Calculated properties

| formula | symmetry | system | method | workfunction [eV] |
|---|---|---|---|---|
| As2SSc6 | C2/m, No. 12 | (001)-oriented surface, terminated by As over Sc | r2SCAN | 3.3 |
| δ-TiU2 | - | (0001)-oriented surface, terminated by 2 U over Ti | r2SCAN | 3.4 |
| SmTl3 | Pm-3m | (110) surface, ending in 2 Tl over SmTl | r2SCAN | 3.8 |
| La2PdAu3Ge4 | P4mm | (112) surface, ending in Au over Ge | r2SCAN | 4.0 |
| Ba3Mn2O9W | P-3m1, No. 164 | (0001)-oriented surface, terminated by half a plane of Mn over Ba | r2SCAN | 2.6 |
| V6MoMn | P4/mmm | (100) surface, ending in V3Mo over V3Mn | r2SCAN | 4.7 |
| Heusler Ag2InY | - | (111)-oriented surface, terminated by Ag over In | r2SCAN | 3.9 |
| AlCu | P21/m, No. 11 | (001)-oriented surface, terminated by half a plane of Al over Al and Cu | r2SCAN | 4.5 |
| NbRu2Ir | P4/mmm | (100) surface, ending in NbRu over RuIr | r2SCAN | 4.8 |
| InPd2Th2 | P4/mbm, No. 127 | (100)-oriented surface, terminated by Pd over Th | r2SCAN | 3.8 |
| Cu2HgSSnTe3 | Cm, No. 8 | (001)-oriented surface, terminated by half a plane of Cu over 2 Te | r2SCAN+rVV10 | 4.5 |
| NdNi2In | Pmma | (100) surface, ending in half a plane of Ni over NdNiIn | r2SCAN | 3.7 |
| GeSc | Cmcm, No. 63 | (010)-oriented surface, terminated by Sc over Ge | r2SCAN | 2.8 |
| TbZn3 | Pnma, No. 62 | (100)-oriented surface, terminated by Zn over TbZn | r2SCAN | 3.7 |
| tau-boride Al3B6Co20 | - | (111)-oriented surface, terminated by Al over 3 B | r2SCAN | 5.2 |
| Fe5SiB2 | I4/mcm | (001) surface, ending in half a plane of Si over 2 Fe | r2SCAN | 4.7 |